With r²SCAN+rVV10, we obtain for AgGaS2(101) on MgAl2O4(100) a shortest distance across the interface of 1.83 Å.